Simulation summary

When the recoil ejection of HfCl from the surface of chlorinated monoclinic HfO$_{2}$($\bar{1}$11) with 2.3 terminal and 6.9 bridging Cl per nm² (outward normal kick, whole HfCl moiety with shared ligands, anchored by 6 Hf-O, 1 Hf-Cl and 1 Cl-Hf bonds, Hf 2.88 Å below the highest atom, 1.31 nm² cell, 0 K) is calculated with r²SCAN (remark: not checked against measurements), the frozen-fragment dissociation energy for loss of neutral HfCl is 20.71 eV.